DFT results

DFT-r2SCAN run on NaSnN (space group P63mc, #186), In substituting for Sn, 1/8 substitution finished: net magnetic moment of the simulation cell (spin only) = 0.999 Bohr magnetons, highest spin moment of any atom = 0.187 Bohr magnetons
DFT-r2SCAN run on ordered Sn0.2Si0.8C (space group Cm, #8), neutral Si-site vacancy (site 3 of 4), 30-atom cell, μi = μi(pure element) (remark: doubtful: it includes the strain energy of another functional's geometry) finished: formation energy E_f = 7.7 eV